[DFT-r2SCAN] WRu (space group No. 74): E_f = 0.13 eV/atom
[rev-vdW-DF2] Mg3Cu2O4Cl2 (space group No. 139): E_f = -1.59 eV/atom
[SCAN] Y5InN6 (space group C2/m) (remark: doubtful: it includes the strain energy of another functional's geometry): E_f = -1.67 eV/atom
[SevenNet-0 (machine-learned potential)] ordered Hf0.375Ti0.625Si (space group No. 25) (remark: doubtful: it relaxed to a cell whose proportions differ from the given one's by over 8%): E_f = -0.60 eV/atom
[MACE-MPA-0+D3(BJ) (machine-learned potential)] SnSSe (space group I212121): E_f = -0.38 eV/atom
[DFT-PBEsol] HfNbO4 (space group No. 7): E_f = -3.09 eV/atom
[MACE-MPA-0 (machine-learned potential)] La2YAl3O9 (space group No. 65): E_f = -3.42 eV/atom
[PBE+U] Sr2ScFeO5 (space group No. 46): E_f = -3.02 eV/atom
[revPBE+D3(BJ)] Cs2LiInI6 (space group No. 123): E_f = -1.42 eV/atom
[MACE-MPA-0+D3(BJ) (machine-learned potential)] GaAl2BN4 (space group No. 187) (remark: doubtful: it relaxed to a cell whose proportions differ from the given one's by over 8%): E_f = -0.39 eV/atom
[WC] PdSi2 (space group I4/mcm): E_f = -0.18 eV/atom
[MACE-MPA-0 (machine-learned potential)] HfSnGe2O8 (space group I-4m2): E_f = -2.20 eV/atom